Calculated properties

Fluorine hopping between interstitial positions in AlSc (Pm-3m) (F$_2$ pressure of 1 bar, dilute limit assumed, compound phases excluded) was studied in PBEsol + harmonic transition-state theory on rescaled r²SCAN geometries and vibrations (remark: not checked against measurements; beyond the dilute limit, so only a formal value), where its log₁₀[Φ/(atoms m⁻¹ s⁻¹)] at 100 °C equals 43.2, its log₁₀[Φ/(atoms m⁻¹ s⁻¹)] at 400 °C equals 32.2 and its log₁₀[Φ/(atoms m⁻¹ s⁻¹)] at 800 °C equals 27.1.

Within RPBE + harmonic transition-state theory on rescaled r²SCAN geometries and vibrations, oxygen hopping between interstitial positions in IrSi (Pnma) (fastest direction: [010], at 1 bar H$_2$O and 1 bar H$_2$, dilute limit, compound formation neglected) (remark: not checked against measurements; one hop wasn't confirmed by a DFT saddle, so a barrier may be higher) is found to have a log₁₀[Φ/(atoms m⁻¹ s⁻¹)] at 100 °C of -20.3, a log₁₀[Φ/(atoms m⁻¹ s⁻¹)] at 400 °C of -2.4 and a log₁₀[Φ/(atoms m⁻¹ s⁻¹)] at 800 °C of 6.0.

Within r²SCAN+rVV10 + harmonic transition-state theory on rescaled r²SCAN geometries and vibrations, hydrogen hopping between interstitial positions in Ta$_2$C (P-3m1) (without tunneling correction, along the fastest diffusion direction, parallel to the (001) plane, p(H$_2$) = 1 bar, dilute-solution approximation, compound formation ignored) (remark: not checked against measurements) is found to have a log₁₀[Φ/(atoms m⁻¹ s⁻¹)] at 400 °C of 16.9 and a log₁₀[Φ/(atoms m⁻¹ s⁻¹)] at 800 °C of 17.7.

Within PBEsol + harmonic transition-state theory on rescaled r²SCAN geometries and vibrations, S migration by the interstitial mechanism in Ir (Fm-3m) (under 1 bar each of H2S and H2, as if the solution stayed dilute and no compound formed) (remark: not checked against measurements; the small cell strains the interstitial, raising its energy; the small cell strains the saddle, raising its energy) is found to have a log₁₀[Φ/(atoms m⁻¹ s⁻¹)] at 100 °C of -77.1, a log₁₀[Φ/(atoms m⁻¹ s⁻¹)] at 400 °C of -34.0 and a log₁₀[Φ/(atoms m⁻¹ s⁻¹)] at 800 °C of -14.0.

Hydrogen hopping between interstitial positions in Ti$_2$N (P4$_2$/mnm) (tunneling neglected, along the fastest direction [001], p(H$_2$) = 1 bar, assuming a dilute solution and no compound formation) was studied in r²SCAN + harmonic transition-state theory (remark: not checked against measurements; rough, as the barrier is comparable to kT; beyond the dilute limit, so only a formal value), where its log₁₀[Φ/(atoms m⁻¹ s⁻¹)] at 100 °C equals 24.5, its log₁₀[Φ/(atoms m⁻¹ s⁻¹)] at 400 °C equals 22.1 and its log₁₀[Φ/(atoms m⁻¹ s⁻¹)] at 800 °C equals 21.0.

Within RPBE + harmonic transition-state theory on rescaled r²SCAN geometries and vibrations, oxygen hopping between interstitial positions in Ag (Fm-3m) (exposed to H$_2$O and H$_2$ at 1 bar each, extrapolated from infinite dilution, ignoring compound formation) (remark: the same calculation in r2SCAN missed its lab check on diffusivities) is found to have a log₁₀[Φ/(atoms m⁻¹ s⁻¹)] at 100 °C of -21.1, a log₁₀[Φ/(atoms m⁻¹ s⁻¹)] at 400 °C of -2.4 and a log₁₀[Φ/(atoms m⁻¹ s⁻¹)] at 800 °C of 6.3.

Within PBEsol + harmonic transition-state theory on rescaled r²SCAN geometries and vibrations, C migration by the interstitial mechanism in W (Im-3m) (under 1 bar each of CH4 and H2, as if the solution stayed dilute and no compound formed) (remark: the same calculation in r2SCAN missed its lab check on diffusivities) is found to have a log₁₀[Φ/(atoms m⁻¹ s⁻¹)] at 100 °C of -32.0, a log₁₀[Φ/(atoms m⁻¹ s⁻¹)] at 400 °C of -5.4 and a log₁₀[Φ/(atoms m⁻¹ s⁻¹)] at 800 °C of 7.2.

Within r²SCAN+rVV10 + harmonic transition-state theory on rescaled r²SCAN geometries and vibrations, bromine hopping between interstitial positions in Rh (Fm-3m) (exposed to HBr and H$_2$ at 1 bar each, extrapolated from infinite dilution, ignoring compound formation) (remark: not checked against measurements; the small cell strains the interstitial, raising its energy; the small cell strains the saddle, raising its energy) is found to have a log₁₀[Φ/(atoms m⁻¹ s⁻¹)] at 100 °C of -103.8, a log₁₀[Φ/(atoms m⁻¹ s⁻¹)] at 400 °C of -49.8 and a log₁₀[Φ/(atoms m⁻¹ s⁻¹)] at 800 °C of -24.7.

Oxygen hopping between interstitial positions in Al$_2$Au (Fm-3m) (exposed to H$_2$O and H$_2$ at 1 bar each, extrapolated from infinite dilution, ignoring compound formation) was studied in RPBE + harmonic transition-state theory on rescaled r²SCAN geometries and vibrations (remark: not checked against measurements), where its log₁₀[Φ/(atoms m⁻¹ s⁻¹)] at 100 °C equals 7.2, its log₁₀[Φ/(atoms m⁻¹ s⁻¹)] at 400 °C equals 13.2 and its log₁₀[Φ/(atoms m⁻¹ s⁻¹)] at 800 °C equals 16.1.

Within RPBE + harmonic transition-state theory on rescaled r²SCAN geometries and vibrations, boron hopping between interstitial positions in AlRu (Pm-3m) (exposed to B$_2$H$_6$ and H$_2$ at 1 bar each, extrapolated from infinite dilution, ignoring compound formation) (remark: not checked against measurements) is found to have a log₁₀[Φ/(atoms m⁻¹ s⁻¹)] at 100 °C of 0.1.

Within RPBE + harmonic transition-state theory, oxygen hopping between interstitial positions in Co (Fm-3m) (ferromagnetic state, O$_2$ pressure of 1 bar, extrapolated from the dilute limit, ignoring compound formation) (remark: this method missed its lab check on diffusivities) is found to have a log₁₀[Φ/(atoms m⁻¹ s⁻¹)] at 100 °C of 3.3, a log₁₀[Φ/(atoms m⁻¹ s⁻¹)] at 400 °C of 9.9 and a log₁₀[Φ/(atoms m⁻¹ s⁻¹)] at 800 °C of 12.9.

Within PBEsol + harmonic transition-state theory on rescaled r²SCAN geometries and vibrations, sulfur hopping between interstitial positions in Al$_2$Cu (I4/mcm) (along the fastest direction [001], p(S$_2$) = 1 bar, assuming a dilute solution and no compound formation) (remark: not checked against measurements; beyond the dilute limit, so only a formal value) is found to have a log₁₀[Φ/(atoms m⁻¹ s⁻¹)] at 100 °C of 7.9.